{"formula": "cubic ordered AlSb0.25As0.75", "sg": "P-43m", "xc": "DFT (LDA)", "mh* (harmonic average over directions) [m_0]": 0.210, "G_Hill [GPa]": 39.50, "VRH Young's modulus [GPa]": 99.46, "max. Γ phonon freq. (computed cell) [1/cm]": 392.9, "mixing energy relative to AlAs and AlSb in the F-43m structure [meV/atom]": 27.24, "Voigt-Reuss-Hill Poisson ratio ν_VRH": 0.259}